Calculated properties

Formula & Space group & Method & net magnetization [Bohr magnetons per atom] \\
\hline
hexagonal CuCsCl3 & #178 & r2SCAN+rVV10 & 0.00 \\
ZnTi2O & #63 & r²SCAN & 0.00 \\
PtCa2Li3O6 & #12 & r²SCAN & 0.08 \\
ZrLaAs & #129 & r2SCAN+rVV10 & 0.00 \\
Pu3HgCs2O12 & #2 & r2SCAN+U & 0.22 \\
MgFeVO4 & P41 & r2SCAN+U & 0.43 \\
NpBrClF & #160 & r2SCAN+rVV10 & 1.00 \\
TaGd2CeO7 & #63 & r2SCAN+U & 0.00 \\
Ti2Eu3O5 & #71 & r2SCAN+U & 2.16 \\
RhMn2Na2O6 & #12 & r2SCAN+U & 0.64 \\
UHgCsBr6 & #163 & r2SCAN+U & 0.00 \\
Ru2VTa & #123 & r²SCAN & 0.00 \\